Computed values

## Cs3Hg6Sn4F23 [C2/m]
r2SCAN results
volumetric mass density: 5.98 g/cm3
signed distance to the hull of all other phases (positive above): 13 meV/atom
E_coh: 3.44 eV per atom

## BiInSe3 [R3m, no. 160]
r2SCAN+rVV10 results
volumetric mass density: 6.33 g/cm3
signed distance to the hull of all other phases (positive above): 32 meV/atom
E_coh: 3.18 eV per atom

## MgPd5Se [P4/mmm, no. 123]
r2SCAN results
volumetric mass density: 9.44 g/cm3
signed distance to the hull of all other phases (positive above): -13 meV/atom
E_coh: 3.97 eV per atom
DOS(E_F): 0.35 per eV per atom

## KY(CO3)F2 [R3m, no. 160]
r2SCAN results
volumetric mass density: 3.11 g/cm3
signed distance to the hull of all other phases (positive above): 77 meV/atom
E_coh: 5.74 eV per atom

## Hf2C [P-3m1, no. 164]
r2SCAN results
volumetric mass density: 12.41 g/cm3
signed distance to the hull of all other phases (positive above): 39 meV/atom
E_coh: 7.51 eV per atom
DOS(E_F): 0.57 per eV per atom

## potassium hexachlorotitanate(IV) [I4/m, no. 87]
r2SCAN results
volumetric mass density: 2.36 g/cm3
signed distance to the hull of all other phases (positive above): -67 meV/atom
E_coh: 3.66 eV per atom
lab value: K2TiCl6 (Fm-3m): density 2.4 g/cm³ (298 K)

## CuBe3 [P63/mmc, no. 194]
PBE results
volumetric mass density: 4.22 g/cm3
signed distance to the hull of all other phases (positive above): 57 meV/atom
E_coh: 3.73 eV per atom
DOS(E_F): 0.22 per eV per atom

## K3NaAu2As2 [P21/m]
r2SCAN+rVV10 results
volumetric mass density: 5.27 g/cm3
signed distance to the hull of all other phases (positive above): 15 meV/atom
E_coh: 2.78 eV per atom

## Li2Al2Si3O10 [P3121]
r2SCAN results
volumetric mass density: 2.39 g/cm3
signed distance to the hull of all other phases (positive above): 18 meV/atom
E_coh: 6.12 eV per atom
lab value: Li2Al2Si3O10 (high-quartz solid solution, P6222): density 2.39 g/cm³ (single crystal)

## sodium monophosphide [P212121, no. 19]
r2SCAN results
volumetric mass density: 2.11 g/cm3
signed distance to the hull of all other phases (positive above): -21 meV/atom
E_coh: 2.74 eV per atom

## Sr2CoMoO6 [P-1, no. 2]
r2SCAN+U results
volumetric mass density: 5.71 g/cm3
signed distance to the hull of all other phases (positive above): -26 meV/atom

## CaAl2C2 [P-3m1, no. 164]
r2SCAN results
volumetric mass density: 3.02 g/cm3
signed distance to the hull of all other phases (positive above): -87 meV/atom
E_coh: 5.26 eV per atom